Computed values

GaN, sheet | r²SCAN | electron affinity: 2.83 eV
cubic perovskite BaGeO₃ | PBE+D3(BJ) (remark: doubtful: it includes the strain energy of another functional's geometry) | formation energy: -2.17 eV/atom
tetragonal SrC2 (space group I4/mmm), -1.5% uniaxial strain along [110] | PBEsol | lowest optical phonon at the zone centre (negative if imaginary): 190.5 cm⁻¹
Hg1 Mn4 Pb1 (space group P-6m2), under biaxial strain of +2.4% in the (10-10) plane | PBEsol | magnetic moment: 0.04 μB/atom
C5 Nb1 Ta3 W1 (space group Imm2) | PET-MAD-S 1.6 (machine-learned potential) | lowest optical phonon at the zone centre (negative if imaginary): -63.38 cm⁻¹
Be1 Cd4 Te8 Zn3 (space group Pm), under biaxial strain of +2% in the (100) plane | r²SCAN | hole mass (harmonic mean over directions): 0.327 m_e
C2 Cr1 Mo1 (space group P-3m1), at the lattice parameters of MoVC₂ | PBEsol | resistivity times mean free path, ρλ (in the basal plane): 11.79 10⁻¹⁶ Ω m² | resistivity times mean free path, ρλ (along c): 11.41 10⁻¹⁶ Ω m²
Ba1 Ca1 O4 V1 (space group I4mm) | PBEsol | density of states within about 0.2 eV of the Fermi level: 0.364 states/eV per atom | spin polarisation near the Fermi level: 83.80 % | largest spin moment on one atom: 0.743 μB
Mo2SSe2Te (space group P3m1), -1.5% biaxial strain in the (0001) plane | PBE+D3(BJ) | strain normal to the (0001) plane: 0.616 %
beta-Y₂Si₂O₇, shear strain of +3.38% between the [010] and [100] directions | r²SCAN (remark: doubtful: the differences between the cells may be largely numerical noise or rounding) | hole mass (harmonic mean over directions): 2.696 m_e
RbCaBr3 (space group Pm-3m) | r2SCANh | calculated smallest direct gap: 5.790 eV
Na1 O1 (space group Immm) | PBE | calculated smallest direct gap: 2.116 eV
WZr3Si4 (space group Pm) | PBE | formation energy: -0.66 eV/atom
Ge1 Pd2 Si1 (space group P2₁/m), under biaxial strain of +1.5% in the (010) plane | PBEsol | calculated band gap: 0.00 eV
Pb1 Sc4 Te7 (space group P-3m1) | PBE0 | calculated smallest direct gap: 2.321 eV
S2 Se2 Te1 Zn5 (space group I-4m2), ε_[001] = +2%, uniaxial | PBEsol (remark: doubtful) | static dielectric constant: 10.5
Cu1 Pb2 Zr1 (space group P4/nmm), under biaxial strain of +3.6% in the (001) plane | LDA | density of states within about 0.2 eV of the Fermi level: 0.530 states/eV per atom
ReFePtNi (space group Pmmm) | SevenNet-l3i5 (machine-learned potential) (remark: not the ground state; doubtful: it relaxed to a cell whose proportions differ from the given one's by over 8%; without LO-TO splitting) | highest zone-center phonon: 253 cm-1
Br2 Pb1 (space group P-3m1) | AM05 (remark: doubtful: it includes the strain energy of another functional's geometry) | energy relative to the R-3m (form 1) structure: 2.67 meV/atom
Ca1 Fe2 O12 Si4 (space group C2) | r²SCAN (remark: not the ground state) | mean distance from the Fe site to its first shell of neighbours: 2.036 Å
O3 Pb1 Zr1 (space group P4mm) | HSE06@PBE | calculated band gap: 3.21 eV
C5 Nb1 Ta2 W2 (space group R-3m) | PBEsol | volume: 10.7 Å³/atom
O6 Pb2 Ti1 Zr1 (space group Pmm2), under biaxial strain of +4.5% in the (001) plane | PBEsol (remark: doubtful: the cells may differ in a second way, such as a distortion that only some of them made, so their differences needn't come from the stated change) | hole mass (harmonic mean over directions): 0.538 m_e | energy relative to the unstrained cell: 14.33 meV/atom
HgNiCl4, sheet | r2SCAN+rVV10 | electron affinity: 5.07 eV
Ge1 Ir2 Si2 (space group I4/mmm) | PBEsol | density of states within about 0.2 eV of the Fermi level: 0.367 states/eV per atom
Mg3Zn5S8 (space group Pm) | PBE | formation energy: -0.99 eV/atom
Li1 O2 Sb1 (space group P4mm) | vdW-DF-cx (remark: doubtful: it relaxed to a cell whose proportions differ from the given one's by over 8%; without LO-TO splitting) | highest zone-center phonon: 533 cm-1
As1 Bi1 O4 (space group Cmmm) | MACE-MPA-0 (machine-learned potential) | formation energy: -1.20 eV/atom [expt.: As1 Bi1 O4 (phase not stated): formation enthalpy -795.21 kJ/mol (298.15 K)]
Hf4 N5 Zr1 (space group I4/mmm), under biaxial strain of -1% in the (001) plane | r²SCAN | volume: 11.4 Å³/atom
Co2 Ni3 Si10 (space group R-3m), ε_[0001] = +1.5%, uniaxial | PBEsol | density of states within about 0.4 eV of the Fermi level: 0.192 states/eV per atom | energy relative to the unstrained cell: 2.243 meV/atom | uniaxial stress, positive in tension: 3.769 GPa
Bi2 Ca1 Pb2 (space group P-3m1) | PET-OMAD-S (machine-learned potential) | elastic constant C44: 9.49 GPa
Sr3MgO4 (space group P4/mmm), on the lattice of Ca3MgO4 | SevenNet-0 (machine-learned potential) | shear modulus (Hill average): 55.26 GPa | Young's modulus (Hill average): 151.4 GPa | elastic constant C11: 266.8 GPa | elastic constant C12: 208.8 GPa | elastic constant C13: 107.4 GPa | elastic constant C33: 370.2 GPa